Simulation summary

[PET-OMat-S (machine-learned potential)] Au4 Ni3 (I4/mmm), uniaxial strain ε = -1.2% along [100]: V/N = 15 Å³/atom
[PET-MAD-S 1.6 (machine-learned potential)] Cd1 Hg4 S3 Se2 (R3m) (remark: without LO-TO splitting): highest Γ-point phonon frequency = 226 cm^-1
[HSE12s] Nb2 Ru3 Ti2 W1 (P4mm), P4mm ordered phase, 33% dissimilar pairs (remark: doubtful: it includes the strain energy of another functional's geometry): total energy with respect to the P4mm configuration with 17% unlike-atom pairs = -12.96 meV/atom
[DFT (r2SCAN)] rhombohedral double perovskite Ba2BiTaO6: formation enthalpy = -2.8 eV/atom
[DFT-PBEsol] Al2 Ga5 N7 (Imm2), Imm2 ordered phase, 48% dissimilar pairs: V/N = 11 Å³/atom
[hybrid DFT (HSE06)] Co3PdMn2 (Amm2): magnetic moment per atom = 2.2 μB per atom
[hybrid DFT (HSE06)] Co2NiCu2Al5 (Cm): density of states N(E) averaged over approximately EF ± 0.2 eV = 0.371 states/eV per atom
[HSEsol] delta-tungsten carbide, uniaxially strained by +2.4% along [1-100], zero transverse strain: density of states N(E) averaged over approximately EF ± 0.2 eV = 0.098 states/eV per atom, strain energy Es = 14.25 meV/atom, uniaxial stress (+ tensile, − compressive) = 18.37 GPa
[DFT-PBEsol] BaLaTi2O6 (P4/mmm), at 10 GPa: calculated energy gap = 0.0 eV
[PET-OMat-S (machine-learned potential)] Al3 As8 Ga3 In2 (P3m1), (10-10)-plane biaxial strain: -1.6%: V/N = 25 Å³/atom
[LAK] Cd1 Mg1 Se2 (P3m1), +1.2% shear deformation between [11-20] and [1-100]: calculated energy gap = 2.1 eV
[r²SCAN+D3(BJ)] Al1 Cl6 Y1 (C2): effective mass of electrons = 1.24 m₀
[rVV10] C27H20OS2 (P-1): V/N = 10 Å³/atom
[DFT (r2SCAN)] Cu3 Ni1 Ti12 (I4/mmm), uniaxial strain ε = -1% along [110]: V/N = 16 Å³/atom
[HSEsol] Br2 Fe2 O4 Sr3 (I4/mmm), with the lattice vectors of Sr3Fe2O4Cl2: maximum site-projected spin moment = 3.673 Bohr magnetons
[OFR2] Au5 Mg1 (P-62m): V/N = 17 Å³/atom